Calculated properties

At the PBEsol level, RhNiAl2 intermetallic [#8] shows a min. optical phonon freq. at Γ (imag. as negative) of 147.4 cm⁻¹, an EPC constant λ of 0.254 and an electronic mean free path ℓ at room temperature of 11.34 nm.